Calculated properties

compound, symmetry, functional, volume per atom [Å³ per atom]
Pb5STe4, C2/m, r2SCAN, 33.1
GaPdCaSr, Amm2, PBEsol, 26.6
Ag2SrTe2, P-3m1, HSE06, 29.6
CoVTa, P4/nbm, r2SCAN+rVV10, 13.8